When ZnNiCd2F8 [Immm] is calculated with DFT-PBEsol, the E_form is -2.04 eV/atom. We ran DFT-PBE on Pb2HgB2O6 [R-3m] and found that its E_form is -1.49 eV/atom. We ran SevenNet-0 (machine-learned potential) on Hf3Pt2Si3 [Cmcm] and found that its E_form is -1.00 eV/atom. We ran optB86b-vdW on ZnAl [Cmmm] and found that its E_form is 0.07 eV/atom. When Zr3Si3N8 [Imm2] is calculated with DFT-PBE, the E_form is -0.96 eV/atom. We ran PBEsol+D3(BJ) on KCaBi [P4/nmm] and found that its E_form is -0.72 eV/atom. We ran PET-MAD-S 1.6 (machine-learned potential) on InAl2AsSb2 [I-4m2] and found that its E_form is -0.32 eV/atom. When VFeCoGe [F-43m] is calculated with optB86b-vdW (remark: doubtful: it includes the strain energy of another functional's geometry), the E_form is -0.29 eV/atom. We ran DFT-r2SCAN on ZrNbRe2 [C2/m] and found that its E_form is -0.14 eV/atom. When Zn6SSe2Te3 [P3m1] is calculated with PET-OMat-S (machine-learned potential), the E_form is -0.57 eV/atom. When ZrAg2 [I4/mmm] is calculated with DFT-PBE, the E_form is -0.06 eV/atom. We ran DFT-PBEsol on Cu3Co [Pmm2] and found that its E_form is 0.14 eV/atom. We ran PBE+U on Na2Li2VO4 [Cmcm] and found that its E_form is -2.13 eV/atom. When Ti8N5 [P-4m2] is calculated with DFT-PBEsol, the E_form is -1.62 eV/atom. When CoCu2 [P-3m1] is calculated with PET-OMat-S (machine-learned potential), the E_form is 0.10 eV/atom. We ran DFT-PBEsol on ordered SnSe0.8Te0.2 [C2/m] and found that its E_form is -0.40 eV/atom. When B3Al3As3Bi2Sb [Cm] is calculated with MACE-MPA-0 (machine-learned potential), the E_form is 0.15 eV/atom. We ran DFT-PBEsol on SnZrTi2O8 [P-4m2] and found that its E_form is -2.79 eV/atom. We ran rev-vdW-DF2 on AlB2As3 [Fmm2] and found that its E_form is 0.43 eV/atom. We ran DFT (LDA) on ordered In0.8Ga0.2Sb [R3m] and found that its E_form is -0.08 eV/atom. We ran DFT-PBE on CsKAgInCl6 [P42/mmc] (remark: doubtful: it includes the strain energy of another functional's geometry) and found that its E_form is -1.35 eV/atom. We ran SevenNet-0 (machine-learned potential) on RhAg4 [I4/m] and found that its E_form is 0.15 eV/atom. When SbB6N7 [Fmm2] is calculated with PET-OMat-S+D3(BJ) (machine-learned potential), the E_form is -0.70 eV/atom. When ordered Ga0.75Al0.25P [Cm] is calculated with DFT-PBE (remark: doubtful: it includes the strain energy of another functional's geometry), the E_form is -0.46 eV/atom.